ωB97M-V//ωB97X-D3(BJ) gives gaseous OsF2 (name: osmium difluoride) a weight of Os-centered 6s orbitals in the relaxed anion's excess-electron orbital of 65 %, a weight of Os-centered 5d orbitals in the relaxed anion's excess-electron orbital of 33 % and an RMS radius of the excess-electron orbital in the relaxed anion of 1.7 Å.